Calculated properties

The reaction [C5H9O2]* + Ru(EtCp)2 → EtCp* + [C5H9O2]Ru(EtCp) (Ru(EtCp)2 = bis(ethylcyclopentadienyl)ruthenium) at a full inhibitor layer of pivalic acid (bound by tBuCOOH + OH* → C5H9O2* + H2O; 0.7 per nm²) on methylated amorphous SiO2 (a model of SiOCH), with 2.8 Si-CH3 and 1.4 OH per nm² (1.45 nm² cell, gas at 10 Pa) was studied in transition-state theory on optB88-vdW//r²SCAN+rVV10 (remark: not checked against measurements; a higher saddle may lie on the way; from a constrained structure, not a true saddle; one patch of a glass that a learned potential made; the slab may have a lower form; with estimated vibrations), where its log10 k_fwd (k_fwd in s⁻¹, adsorbed reactant) at 250 °C equals -26.3.